First-principles data

formula	symmetry	method	remark	formation energy [eV/atom]
TaMoW$_{2}$	No. 225	DFT-LDA	-	-0.1
FeCo$_{2}$Pt	No. 123	r²SCAN+rVV10	-	-0.2
SrCaSn$_{3}$O$_{8}$	No. 8	r²SCAN	-	-2.3
Zr$_{4}$SiC$_{2}$P	No. 187	DFT-LDA	-	-1.0
LaLu$_{3}$Co$_{4}$Si$_{4}$	No. 107	PET-OMat-S (machine-learned potential)	-	-0.7
LiAgO	No. 216	SOGGA	-	-0.6
Hf2Ta3Pt	R-3m	HSE	-	-0.4
Si3P4	P63/m	BEEF-vdW	-	0.1
Hg$_{2}$GeSiAs$_{4}$	No. 121	HSE	-	0.0
MgZnPbSnS4	P2/m	DFT-LDA	doubtful: it includes the strain energy of another functional's geometry	-0.7
Li$_{2}$ScO$_{6}$Cl	No. 148	optB88-vdW	-	-1.4
BaAlF$_{6}$	No. 225	SevenNet-l3i5 (machine-learned potential)	-	-3.2